Simulation summary

With HSE, we obtain for Cu on Ge's site in diamond-cubic Ge (space group Fd-3m) (at the measured lattice, charge -2, spin 1/2, about Cs symmetry, nucleus: Ge with 1 Cu at 2.35 Å and 3 Ge at 2.44 to 2.46 Å, with the most spin) (remark: probably depends on the cell's size; sensitive to the k-mesh; the isotropic part lacks core polarization) an isotropic ⁷³Ge hyperfine constant of -91.2 MHz and a ⁷³Ge anisotropic hf coupling A<sub>aniso</sub> (A∥ = A<sub>iso</sub> + 2A_aniso) of -9.98 MHz.